K3Ca(AsO4)2 [C2/m]; HSE06; largest unsigned sphere-projected magnetic moment among oxygen sites: 0.41 μ_B
LiGa(SeO4)2 [C2/m]; r²SCAN; E_form: -1.19 eV per atom
Ac2Zr2O7 [Fd-3m]; r²SCAN; occupation n_6d per Ac atom: 1.0; centroid of the occupied Ac 6d PDOS (E_VBM = 0): -2.15 eV; occupation n_5f per Ac atom: 0.4; centroid of the occupied Ac 5f PDOS (E_VBM = 0): -1.52 eV; occupation n_4d per Zr atom: 1.7; centroid of the occupied Zr 4d PDOS (E_VBM = 0): -2.48 eV
MnB2H8 [P-4n2]; r²SCAN; hydrostatic pressure coefficient of the energy gap: -101 meV/GPa; theoretical volumetric deformation potential of the energy gap: 3.16 eV; theoretical dE_g^dir/d ln V: 2.68 eV; volume scaling exponent of the magnetic moment: 0.09; bulk modulus under hydrostatic loading: 31.3 GPa
Be7Rh2 [Cmcm]; r²SCAN; density of electronic states at ε_F: 0.31 per eV per atom
C16H11NO3 [P-1]; r2SCAN+rVV10; effective mass m_n* for electrons 15° away from the a axis: 2.3 m₀; m_e* at 9° from the ab-plane normal: 3.5 m₀; conduction-band effective mass at 19° to the b direction: 6.5 m₀
Ba6YCu3O11 [Cm]; r²SCAN; C11: 94.7 GPa; C12: 68.2 GPa; C13: 54.0 GPa; C22: 137 GPa; C23: 53.3 GPa; C33: 187 GPa
Cr2ZnO7 [P2_1]; r²SCAN; C44: 11.7 GPa; C55: 13.4 GPa; C66: 5.3 GPa; C15: -7.3 GPa; C25: -0.1 GPa; C35: 0.0 GPa
Cu2Rb3F6 [I4/mmm]; r²SCAN; μ_0M_s: 0.063 T; electron spin polarisation at ε_F: -100 %
IrNiCsBr6 [P312]; r2SCAN+U+rVV10; E_form: -0.81 eV per atom
La2RhSi [P21/m]; r²SCAN; d_NN(Rh–Si): 2.47 Å; d_NN(La–Rh): 2.61 Å
VSrO3 [P-1]; r2SCAN+U; bulk modulus divided by modulus of rigidity: 2.23; longitudinal wave velocity: 5.07 km s⁻¹; shear sound velocity: 2.69 km s⁻¹; mean sound speed: 3.00 km s⁻¹; Debye temperature: 367 K; amorphous limit of the lattice thermal conductivity: 0.98 W/(m K)